Computed values

Within hybrid DFT (HSE06), HgPdAu6 [I4/mmm] is found to have a lowest optical-branch frequency at the BZ center (negative for an imaginary mode) of 54.90 cm-1.
B2Cu2Mg [I4/mmm] was studied in RPA@r²SCAN, where its E_form equals 0.12 eV atom⁻¹.